DFT results

- α-cristobalite SiO2(101) with a single-silanol density of 4.9 nm⁻², band of the rock of CH3 bonded to C (mixed with the C-C stretch of CH3 bonded to C; the 4th highest in wavenumber of 5 such; 2 modes per cell) at the reacting site after the step O-HfCl3* + tBuOH → O-HfCl2(OtBu)* + HCl (earlier: HfCl4 binds at O-H and loses Cl as HCl), 1.6 nm² cell: rev-vdW-DF2 (remark: not checked against measurements; the product may have lower forms) infrared intensity (per cell, field normal to the surface) 11 km/mol